Simulation summary

| formula | theory | remark | log10(k′/s⁻¹), with k′ the pseudo-first-order rate constant at 100 Pa co-reactant and 200 °C | log10(k′/s⁻¹), with k′ the pseudo-first-order rate constant at 100 Pa co-reactant and 300 °C | log10(k′/s⁻¹), with k′ the pseudo-first-order rate constant at 100 Pa co-reactant and 400 °C |
|---|---|---|---|---|---|
| the gas-phase reaction SiMe3Cl + H2O → SiMe3(OH) + HCl | transition-state theory on PBE0-D3(BJ) | not checked against measurements; the barrier from the reactants' complex may be much higher | -8.8 | -6.8 | -5.4 |